{"formula": "Rh(111)/wz-Zn0.67Mg0.33O(0001)/Rh(111) heterostructure under short-circuit conditions", "case": "thickness 8 cation planes, cation-ordered alloy (zigzag chains of the less abundant cation), fcc-Rh strained in plane to the ferroelectric, atomically sharp interfaces, monodomain", "xc": "PBEsol on r2SCAN+rVV10 geometries", "remark": "the same calculation in HSE06 missed its lab check; a band edge is near the Fermi level in r2SCAN+rVV10, so carriers may spill into the film", "Φn (P pointing away from the interface) [eV]": -0.06, "conduction-band offset from the electrode Fermi level (P toward the interface) [eV]": 0.50, "hole Schottky barrier height with polarization pointing away from the interface [eV]": 1.68, "Schottky barrier for holes ΦBp (P toward the contact) [eV]": 1.11}
{"formula": "amorphous InZnO_x (In/Zn = 5/1)", "case": "O atom (bonded to 3 In and 1 Zn; 3.17 Å from the defect) at an O vacancy holding one H (charge -1; as H on metal; the missing O was bonded to 3 In; nearest metals In at 1.7 Å, In at 2.0 Å, In at 2.3 Å, In at 2.9 Å and Zn at 3.4 Å)", "xc": "HSE06 on r2SCAN geometries", "remark": "such values missed their lab check; a learned potential made the glass; the structure isn't a minimum in HSE06; it may ionize in a larger cell; metals trap two of the electrons, and in HSE06 such forms are almost never as stable as charge +1", "¹⁷O C_Q [MHz]": 4.94}
{"formula": "Si(100)-(2×1) surface with all dimers doubly occupied by F (one per dimer atom)", "case": "one impact of a neutral 50 eV Ar atom, normal incidence aimed 1.28 Å from F and 1.26 Å from Si, the first 1.5 Å above the top and the second at the top, slab at 0 K, host's highest atom as depth zero with negative values above it", "xc": "r2SCAN molecular dynamics", "remark": "one trajectory, not a mean", "total kinetic energy of the slab atoms after 27.9 fs [eV]": 9.30, "total kinetic energy of the slab atoms after 33.6 fs [eV]": 11.64, "total kinetic energy of the slab atoms after 34.9 fs [eV]": 13.44, "total kinetic energy of the slab atoms after 70.4 fs [eV]": 26.37, "total kinetic energy of the slab atoms after 159 fs [eV]": 13.33, "total kinetic energy of the slab atoms after 258 fs [eV]": 14.44}
{"formula": "C-type O3Y2", "case": "oxygen–hafnium defect pair (O_i–Hf_Y), charge 0, spin 1/2, on the Y site with 6 O at a mean 2.28 Å, about C1 symmetry, nucleus: O with 1 O at 2.16 Å, 1 Hf at 2.18 Å and 3 Y at 2.27 to 2.49 Å, 2.16 Å from the atom with the most spin", "xc": "HSE06 hybrid DFT", "remark": "this charge is never the stable one", "¹⁷O HFC principal value Aii (lowest in magnitude) [MHz]": -14.8, "¹⁷O HFC principal value Aii (second largest in magnitude) [MHz]": -15.6, "¹⁷O A-tensor eigenvalue of largest magnitude [MHz]": -184, "core-polarization contribution to the ¹⁷O isotropic hyperfine coupling constant [MHz]": 48.3}
{"formula": "amorphous In-Zn oxide (In:Zn = 1:2)", "case": "Zn atom (neighbours O at 1.92, 1.99 and 2.00 Å; H at 1.75 Å; nearest metal Zn at 3.02 Å; 1.75 Å from the defect) at an O vacancy holding two H (charge 0; as two H on metals; the missing O was bonded to 1 In and 3 Zn; nearest metals Zn at 1.9 Å, Zn at 2.0 Å, In at 2.1 Å, Zn at 2.7 Å and Zn at 2.9 Å)", "xc": "HSE06 on r2SCAN geometries", "remark": "such values missed their lab check; a learned potential made the glass", "⁶⁷Zn C_Q [MHz]": 18.9, "EFG asymmetry parameter η": 0.60}
{"formula": "the reaction CHCHCHCHCCH* → CHCCHCHCHC* + H* on N/Ti-terminated TiN(100)", "xc": "rev-vdW-DF2", "remark": "not checked against measurements", "reaction energy at infinite separation of the adsorbed species [eV]": 0.81}
{"formula": "amorphous-phase La2Hf2O7", "case": "reaction La-O + NH3 → La-NH2 + H-O of one molecule with one La-O bond, single La–O bond (2.41 Å) chosen for low TS and product energies, attacked La with 6 O neighbours, leaving O with 1 Hf and 2 La neighbours at angles of 86° and 117° to the bond", "xc": "rev-vdW-DF2 on r2SCAN+rVV10 geometries", "remark": "not checked against measurements; a learned potential made the glass; other bonds change too; the search is unsure in glasses with a metal; the energy may include a settling of the glass", "energy of the unreacted molecule adjacent to the bond vs. the isolated molecule and guest-free glass [eV]": 0.09}
{"formula": "corundum (Al2O3)", "case": "zirconium–germanium defect pair (ZrAl–GeAl), charge +1, spin 1/2, about C3 symmetry, nucleus: Al with 6 O at 1.82 to 2.06 Å, 2.92 Å from the atom with the most spin, mean of 3 alike", "xc": "HSE06 hybrid DFT", "remark": "this charge is never the stable one; the isotropic part lacks core polarization", "smallest-magnitude principal component of A(²⁷Al) [MHz]": -3.19, "aluminum-27 A-tensor principal value ranked second by magnitude [MHz]": -4.42, "largest-magnitude principal value of the ²⁷Al hyperfine tensor [MHz]": -4.88}